We ran r²SCAN on BaCu8P4 (I4/m, no. 87) and found that its bulk modulus is 102 GPa.